Simulation summary

compound; symmetry; method; result
Tl4USe4; C2/m; r2SCAN+rVV10; "Tl 6s PDOS per atom integrated over occupied states 1.8; occupied Tl 6s band centre relative to the VBM -5.08 eV; Tl 6p PDOS per atom integrated over occupied states 1.1; U 6d PDOS per atom integrated over occupied states 2.3; U 5f PDOS per atom integrated over occupied states 2.9; occupied U 5f band centre relative to the VBM -0.80 eV"
Ca3Ti2O7; I4/mmm, No. 139; r2SCAN; "Ti 3d PDOS per atom integrated over occupied states 2.0; occupied Ti 3d band centre relative to the VBM -3.53 eV; O 2p PDOS per atom integrated over occupied states 5.1; occupied O 2p band centre relative to the VBM -2.28 eV"